DFT (r2SCAN) run on Mn2O3 in Im-3 finished: formation energy = -2.01 eV atom⁻¹ [observed: Mn2O3 (phase not stated): formation enthalpy = -971 kJ/mol (298 K)]
r2SCAN+U+rVV10 run on lithium manganese ruthenium bromide LiMnRuBr6 in C2 finished: magnetization M = 0.00 μB/atom
DFT (r2SCAN) run on CdCs2GeBr6 in P4mm finished: V/N = 34.6 Å³/atom
r2SCAN+rVV10 run on Cs2SbBrCl4 in I4mm finished: magnetization M = 0.00 μB/atom
DFT (r2SCAN) run on LiNaSi3O7 in C222_1 finished: magnetization M = 0.00 μB/atom
r2SCAN+rVV10 run on sodium copper iron oxide NaCuFe2O4 in P2_1 finished: mass density = 3.96 g/cm^3, energy above the lowest-energy combination of other phases = 89 meV per atom, E_coh per atom = 4.77 eV atom⁻¹
DD-r2SCANH run on magnesium dicarbide in P4_2/mnm finished: calculated band gap = 4.76 eV
DFT (r2SCAN) run on Zr5BeSn3 intermetallic in P6_3/mcm finished: formation energy = -0.62 eV atom⁻¹
DFT (r2SCAN) run on Mn2GeAs in P-6m2 finished: largest local moment = 3.49 μ_B, net magnetization = 1.16 T, modulus of the electron spin polarization P(EF) = 3 %, magnetic energy difference ΔE = E_other − EFM (lowest-energy other order) = 6.2 meV per magnetic atom
DFT (r2SCAN) run on neodymium manganese aluminum sulfide Nd3MnAlS7 in P6_3 (remark: 4f moments left out) finished: magnetization M = 0.00 μB/atom
the learned potential PET-OMat, at its own relaxed structure and not DFT's run on NdRu2Al5 intermetallic in Immm finished: volume after relaxation with a machine-learning potential only = 18.19 Å³/atom, energy of formation from structural optimisation using only a machine-learning force field = -0.497 eV atom⁻¹, energy relative to competing phases after MLIP-only relaxation = 138 meV per atom
DFT (r2SCAN) run on B2 ZnPr (remark: 4f moments left out) finished: magnetization M = 0.00 μB/atom